Calculated properties

## bare Mo(110) surface, surface Mo atom (bonded to 2 H and 10 Mo, and to Si of the adsorbate; 0.1 Å above the adsorbate-free surface's top heavy atom; one of 2 alike) beside reacted SiH4 (split into SiH (on Mo) and 3 × H (on Mo)), coverage 0.89 × 10¹⁴ cm⁻²
r2SCAN ΔSCF on r2SCAN+rVV10 geometries results
remark: its lab check passed, but had no case like this; other products may be lower
Mo 3d5/2 core-electron binding energy (CEBE) from EF on a scale anchored to one measured line: 227.86 eV
Mo 3d5/2 BE shift from the substrate signal: -0.04 eV
Mo 3d5/2 initial-state shift vs. the substrate line: -0.01 eV
final-state (screening) contribution to the Mo 3d5/2 binding energy shift from the substrate line: -0.03 eV

## HfI4 adsorbed at the a-SiO2 surface with an F density of 4.1 per nm², molecularly adsorbed at 0.69 per nm²
rev-vdW-DF2//r2SCAN+rVV10 results
remark: not checked against measurements; one small patch, and a learned potential made the glass; the surface is metastable, as it has a lower form
adsorption energy E_ads (negative = exothermic): -0.46 eV

## unsupported 6-cation-layer ZrO2 (100) slab cleaved from the antipolar Pbca phase, indices based on a 10.1 × 5.3 × 5.1 Å unit cell, Cl substituted for 1 O per 27 Å² on each face, 2 Cl per O removed
HSE06 on r2SCAN+rVV10 geometries results
remark: not checked against measurements; the k-mesh can miss a band edge
average ionization potential of the two surfaces: 8.46 eV
electron affinity referenced to the mean vacuum level of the two surfaces: 4.34 eV
calculated band gap (counting any surface states): 4.1 eV

## a-InGaZnO4, Ga atom (bonded to 4 O; 2.58 Å from the defect) at interstitial H (charge +1; as a hydroxyl; nearest metals In at 2.3 Å, Ga at 2.4 Å, In at 2.5 Å, Ga at 2.6 Å and Ga at 2.9 Å)
HSE06 on r2SCAN geometries results
remark: such values missed their lab check; a learned potential made the glass
gallium-71 quadrupolar coupling C_Q: -23.0 MHz

## Al3N4Y (space group Cm, #8), O(i) defect, chemically ordered alloy
r2SCAN with HSE06 band edges results
remark: a lower state may be missing
zero-phonon transition energy for hole capture by the q = -2 defect: 2.12 eV
E_rel (h⁺ capture at q = -2): 0.83 eV
average phonon energy for hole capture in charge state -2: 37 meV
Huang–Rhys factor S (lower bound, hole capture, q = -2): 22.7
classical barrier for nonradiative hole capture in charge state -2: 0.50 eV
emission FWHM at room temperature for hole capture in charge state -2: 0.53 eV

## the gas-phase dissociation Ta(CH2Ph)Cl4⁺ → TaCl4 + CH2Ph⁺
ωB97M-V//ωB97X-D3(BJ) results
remark: not checked against measurements
energy of dissociation at 0 K: 0.92 eV

## reaction Ir(Me-amd)(CO)* → Ir(CO)* + Me-amd* on Ir(111), Me-amd: N,N'-dimethylacetamidinate
harmonic transition-state theory on optB88-vdW//rev-vdW-DF2 results
remark: the same calculation in rev-vdW-DF2 missed its lab check on barriers
log10 k_fwd (s⁻¹) at 200 °C: 11.4
log10 k_fwd (s⁻¹) at 300 °C: 11.7
log10 k_fwd (s⁻¹) at 400 °C: 12.0
log10 of the backward rate constant in site⁻¹ s⁻¹ at 300 °C and unit coverages: 12.1

## the gas-phase dissociative electron attachment e⁻ + CH2OH → CH2 + OH⁻, parent molecule: hydroxymethyl radical
PBE0-D3(BJ)//ωB97X-D3(BJ) results
remark: not checked against measurements
thermodynamic threshold energy at 0 K: 2.95 eV

## amorphous mixed oxide of indium, gallium and zinc in the atomic proportions 10:1:1, In atom (bonded to 7 O at 2.07 to 2.57 Å), undefected host, quenched structure no. 1
LAK on r2SCAN geometries results
remark: such values missed their lab check, which had only other elements; a learned potential made the glass
quadrupole coupling constant C_Q of ¹¹⁵In: -358 MHz

## N atom at the [1-100]-axis symmetric tilt grain boundary on the (11-22) plane of hcp Ru, Γ = 1/0.95 atoms/nm²
DFT (r2SCAN) results
remark: this method missed its lab check
minimum segregation energy over all sites, relative to an interstitial site in bulk Ru (negative if bound): -0.66 eV

## O + Ta system (two neutral atoms in free space), zero of energy at infinitely separated atoms, lowest electronic state obtained
scalar-relativistic r2SCAN results
remark: not checked against measurements
interatomic potential at 0.5 Å: 853.9 eV
interatomic potential at 0.6 Å: 465.0 eV
interatomic potential at 0.7 Å: 256.9 eV

## the aqueous equilibrium [Fe(C2H3N3)(H2O)5]³⁺ ⇌ [Fe(C2H3N3)(OH)(H2O)4]²⁺ + H⁺, ligand, in any protonation state: 1,2,4-triazole
r2SCAN-D4/SMD//B3LYP-D4 with 12 explicit outer waters results
remark: the same calculation in ωB97M-V/SMD missed its lab check; the method's mean absolute error on like measurements is 2.6 log units
−log Ka at 25 °C: 0.0

## nitrided SiO2 on 4H-SiC(11-20), Si atom (bonded to 4 O at 1.62 to 1.63 Å; 5.8 Å into the amorphous SiO2 from the interface) in a stack
PBEsol ΔSCF on HSE06 geometries results
remark: atoms' shifts narrowly missed their lab check; one small model of the interface; the frozen core made Si's shifts 12% too large in test molecules; includes this model's interface dipole
Si 2p binding energy shift relative to the average inside the 4H-SiC: 2.84 eV
Si 2p BE shift excluding final-state screening, referenced to the mean line in the interior of the 4H-SiC: 1.23 eV
final-state term of ΔEB(Si 2p) relative to the mean line inside the 4H-SiC layer: 1.61 eV

## wurtzite-type Al0.67Sc0.33N with yttrium substituted on 16.7% of the cation sites, (0001) epitaxial film, -2% biaxial strain, alloy modeled by one Al24Sc16Y8N48 SQS
r2SCAN+rVV10 results
density: 3.830 g/cc
effective IR-active phonon frequency for E ⊥ c: 566 cm^-1
effective frequency of polar phonons polarized along c: 454 cm^-1

## gaseous MoCl3(NMe2), name: trichloro(dimethylamido)molybdenum
binary-encounter-Bethe (BEB) theory on Hartree-Fock orbitals with an ωB97M-V threshold results
remark: not checked against measurements; Hartree-Fock's electronic state may differ from DFT's
electron-impact TICS at 50 eV: 19.0 Å²
electron-impact TICS at 70 eV: 20.2 Å²
electron-impact TICS at 100 eV: 19.8 Å²
electron-impact TICS at 200 eV: 15.7 Å²
electron-impact TICS at 500 eV: 9.21 Å²
electron-impact TICS at 1000 eV: 5.58 Å²

## 2-atom Co nucleus on an Al(111) substrate, lowest-energy isomer identified, without surface reaction
r2SCAN+rVV10 results
remark: this method missed its lab check
binding energy per atom relative to isolated adatoms (positive = bound): 0.32 eV
detachment energy of one atom to an isolated adatom: 0.65 eV
cohesive energy per atom of the adsorbed cluster, including its bonding to the surface, vs. free atoms (positive = bound): 3.49 eV

## silicon (100)-(2×1) surface in which every dimer carries one OH group and one hydrogen atom (OH always on the same side of the row), reaction O-H* + Ru(EtCp)2 → O-Ru(EtCp)* + EtCpH (Ru(EtCp)2 = bis(ethylcyclopentadienyl)ruthenium) at a full inhibitor layer of (dimethylamino)trimethylsilane (bound by SiMe3(NMe2) + H* → SiC3H9* + C2H7N; 3.4 per nm²), less one molecule per cell,, surface cell area 1.18 nm², p = 10 Pa
transition-state theory on rev-vdW-DF2//r2SCAN+rVV10 results
remark: not checked against measurements; a higher saddle may lie on the way; a spectator ligand has slipped on or left its metal; an unconfirmed saddle; with estimated vibrations
log10 of the rate constant from the adsorbed state in s⁻¹ at 250 °C: -24.8

## model Ru native oxide: disordered RuO2 overlayer on Ru(0001), 3.8 OH per nm², reaction Ru(tmm)(CO)3 → Ru(tmm)(CO)2* + CO (Ru(tmm)(CO)3 = tricarbonyl(trimethylenemethane)ruthenium) at a full inhibitor layer of acetic acid (bound by AcOH + OH* → C2H3O2* + H2O; 3.8 per nm²), less one molecule per cell,, cell footprint 1.57 nm²
optB88-vdW//r2SCAN+rVV10 results
remark: not checked against measurements; its electronic state is in doubt; one patch of a glass that a learned potential made; the reference layer relaxed to a lower form
reaction energy from the separated reactants to the separated products: 0.68 eV

## amorphous In-Ga mixed oxide with a molar In-to-Ga ratio of 2:1, Ga atom (bonded to 4 O; to 5 O without the defect; 2.07 Å from the defect) at an O vacancy (charge +2; the missing O was bonded to 3 In and 1 Ga; nearest metals Ga at 2.1 Å, In at 2.4 Å, In at 2.6 Å, Ga at 3.2 Å and In at 3.3 Å)
HSE06 on r2SCAN geometries results
remark: such values missed their lab check; a learned potential made the glass
gallium-71 quadrupolar coupling C_Q: -13.0 MHz

## bare a-HfO2, simulation cell with a 1.19 nm² cross-section parallel to the surface
HSE06-D3(BJ)//r2SCAN+rVV10 results
remark: one patch of a glass that a learned potential made
valence band maximum of the slab relative to vacuum: -7.79 eV
slab EC relative to the vacuum level: -2.43 eV

## tetragonal (P42/nmc) phase of HfO2 doped with Be on 3.12% of cation sites, with 1.56% of the O sites vacant for charge compensation, stress-free, Hf31BeO63 SQS supercell, one configuration
r2SCAN+rVV10 results
remark: the tetragonal cell is distorted, and is tetragonal only on average
average QTAIM atomic charge of Be: 1.77 e
average QTAIM atomic charge of Hf: 2.73 e
average QTAIM atomic charge of O: -1.37 e

## amorphous mixed oxide of indium, gallium and zinc in the atomic proportions 1:3:2, Zn atom (bonded to 4 O at 1.94 to 2.05 Å), undefected host, quenched structure no. 3
DFT (r2SCAN) results
remark: such values missed their lab check; a learned potential made the glass
⁶⁷Zn C_Q: 13.8 MHz
quadrupolar asymmetry parameter ηQ: 0.15

## amorphous In2O3, O atom (neighbours In at 2.16 Å (which has 5 O), In at 2.19 Å (5 O), In at 2.19 Å (3 O), In at 2.29 Å (5 O); 3.61 Å from the defect) at an O vacancy holding one H (charge 0; as H on metal; the missing O was bonded to 3 In; nearest metals In at 2.1 Å, In at 2.5 Å, In at 2.5 Å, In at 3.3 Å and In at 3.6 Å)
LAK on r2SCAN geometries results
remark: not checked against measurements; a learned potential made the glass; it may ionize in a larger cell; this form is never the stable one in HSE06
A_iso(¹⁷O): -56.6 MHz
oxygen-17 principal hyperfine parameter A of smallest magnitude: -48.4 MHz
intermediate-magnitude principal component of the oxygen-17 hyperfine interaction: -48.7 MHz
¹⁷O hyperfine principal value (largest in magnitude): -72.7 MHz

## clean tungsten (110) surface, ordered monolayer of the phosphonic acid C8H19O3P (R-PO(OH)2 → RPO3H* + ½ H2, R = octyl), molecular coverage 3.54 nm⁻², 1 per periodic cell
optB88-vdW on rev-vdW-DF2 geometries results
remark: this kind of calculation missed its lab check; such changes were mostly too negative; noisy by about 0.05 eV
ΔWF upon coating: -2.12 eV

## rutile TiO2 with 2 Ti replaced by Ca and 2 oxygen vacancies in a supercell of 8 formula units, lowest arrangement found, stress-free, space group Ima2
HSE06 on r2SCAN+rVV10 geometries results
remark: not checked against measurements; the rutile cell is probably only metastable; the rutile cell is partly reconstructed
calculated band gap: 4.2 eV

## second intermediate in the aqueous cleavage of the Si-C bond of Si(OH)3-CH2SiH3 (a cluster model of SiC or SiCO) by H3PO4, 3 further explicit waters, etchant at 1 mol/L, dissociative path; at this point: with the bond broken and nothing in its place
B3LYP-D4/C-PCM results
d(Si–C) for the bond to the leaving group: 4.202 angstrom

## h-BN (space group P63/mmc), Pb on B's site
r2SCAN+rVV10 results
no. of unpaired e⁻ (charge +1): 0.0
no. of unpaired e⁻ (charge 0): 1
no. of unpaired e⁻ (charge -1): 0.0

## α-aluminum oxide, As(Al) defect, neutral charge state, defect density 1×10²⁰ cm⁻³
PBEsol (partly with r2SCAN force constants) + T-matrix and Boltzmann transport results
remark: the same calculation in r2SCAN missed its lab check
⟨τph-def⁻¹⟩ at 2 THz (mass difference only): 0.30 ns⁻¹
⟨τph-def⁻¹⟩ at 3 THz (mass difference only): 2.1 ns⁻¹
⟨τph-def⁻¹⟩ at 4 THz (mass difference only): 11 ns⁻¹
⟨τph-def⁻¹⟩ at 6 THz (mass difference only): 150 ns⁻¹
⟨τph-def⁻¹⟩ at 8 THz (mass difference only): 77 ns⁻¹
⟨τph-def⁻¹⟩ at 12 THz (mass difference only): 36 ns⁻¹

## otherwise clean (10-10) surface of wurtzite ZnO at an adsorbed hydrogen coverage of 1.5 atoms nm⁻², simulation cell with a 1.34 nm² cross-section parallel to the surface
r2SCAN+rVV10 results
valence band maximum of the slab relative to vacuum: -6.05 eV
slab EC relative to the vacuum level: -4.73 eV

## HfO2/nitrided SiO2 on Si(001), Si dangling bond (backed by two Si and one O) (charge -1; at the Si/SiO2 interface at the channel's lower face; nearest its centre are Si at 0.0 Å, O at 1.7 Å and Si at 2.4 Å) in a stack
PBEsol on HSE06 geometries results
remark: atoms' shifts narrowly missed their lab check; one small model of the interface
initial-state Si 2p XPS shift produced by the defect at a single atomic site 4.1 Å from its center: -0.15 eV
initial-state O 1s XPS shift produced by the defect at a single atomic site 4.2 Å from its center: -0.13 eV

## wurtzite-type AlN with indium substituted on 41.7% of the cation sites, stress-free, Al28In20N48 SQS supercell, one configuration
r2SCAN+rVV10 results
remark: this method missed its lab check
ε∞ perpendicular to c: 5.25
high-frequency dielectric constant parallel to the c axis: 5.49

## the gas-phase dissociation ZnCl2(AsH3)⁺ (in loosely held pieces) → ZnCl(AsH3)⁺ + Cl
ωB97M-V//ωB97X-D3(BJ) results
remark: not checked against measurements; DFT may falsely share the charge between the ion's pieces
energy of dissociation at 0 K: 1.34 eV